First-principles data

With DFT-HSE06, we obtain for a Hf–Hf defect pair (Hf_Al–Hf_Al) in AlN (charge +1, spin 1/2, about Cs symmetry, nucleus: Al with 4 N at 1.87 to 1.91 Å, 3.08 Å from the atom with the most spin) an aluminum-27 nuclear quadrupole coupling eQV_zz/h of -3.11 MHz, an electric field gradient asymmetry parameter of 0.46, a net unpaired spin inside the atomic Voronoi polyhedron of 0.077 electrons, an integrated s spin density inside the atomic PAW sphere of -0.001 electrons, a N_p↑ − N_p↓ in the atom's PAW sphere of 0.006 electrons and a N_d↑ − N_d↓ in the atom's PAW sphere of 0.009 electrons. Calculations on Ga on Al's site next to N on O's site in alpha-Al2O3 in R-3c (charge 0, spin 1/2, about C1 symmetry, nucleus: Al with 5 O at 1.84 to 2.02 Å and 1 N at 2.01 Å, 2.01 Å from the atom with the most spin) with DD-PBE0 on HSE06 geometries yield an aluminum-27 nuclear quadrupole coupling eQV_zz/h of -3.53 MHz and a net unpaired spin inside the atomic Voronoi polyhedron of 0.013 electrons.